Simulation summary

## ScTe [P63/mmc], (20-23) surface
r2SCAN+rVV10 results
remark: perhaps lowered by a distortion
E_surf: 0.9 J/m²